Calculated properties

compound, case, functional, remark, result
hydroxylated alpha-Al2O3 (0001) surface with 15.3 bridging OH groups per square nanometre, "reaction O-H* + Ga2Cl6 → O-Ga2Cl5* + HCl (first ligand exchange), A = 1.37 nm² per surface cell", r2SCAN+rVV10, -, zero-point correction to the activation barrier (from the adsorbed state) -0.16 eV; zero-point correction to the transition-state energy (relative to the separated reactants) -0.14 eV
GeO2/Ge(001), Ge atom (bonded to 3 O at 1.86 to 1.92 Å; 0.0 Å from the defect's centre; 3.4 Å into the amorphous GeO2 from the interface) at a Ge dangling bond (backed by three O) (charge -1; 3.4 Å into the amorphous GeO2 from the interface) in a stack, r2SCAN ΔSCF on HSE06 geometries, atoms' shifts narrowly missed their lab check; one small model of the interface, core-level Ge 2p binding-energy shift (relative to the same atom without the defect) -2.36 eV